Calculated properties

Within revPBE+D3(BJ), Cd5HgS3TeSe2 in Pm is found to have a conduction-band effective mass of 0.07 mₑ.